Calculated properties

HSE06-D3(BJ)//r2SCAN+rVV10 gives the reaction Hf(NMe2)4 → HfC8H24N4(H)* (in which the surface's O-H bond parts, with what it took from the surface in brackets; Hf(NMe2)4 = tetrakis(dimethylamido)hafnium) at a full inhibitor layer of isopropanol (bound by iPrOH + OH* → C3H7O* + H2O; 5.0 per nm²) on amorphous HfO2 surface with an OH density of 6.7 nm⁻² (lateral cell area: 1.19 nm²) (remark: not checked against measurements; a product has no bond to the surface, and might desorb; one patch of a glass that a learned potential made) a reaction energy with the products still adsorbed, referenced to the separated reactants of 0.65 eV.

transition-state theory on rev-vdW-DF2//r2SCAN+rVV10 gives the reaction LaCp3 → C15H14La* + H* (by C-H scission, with the H going to the surface's N; LaCp3 = tris(cyclopentadienyl)lanthanum) on clean (100)-oriented TiN surface (10 Pa gas pressure, 1.16 nm² cell) (remark: this method missed its lab check on sticking probabilities; with estimated vibrations) a log10 of the forward rate constant from the adsorbed state (s⁻¹) at 250 °C of 7.5.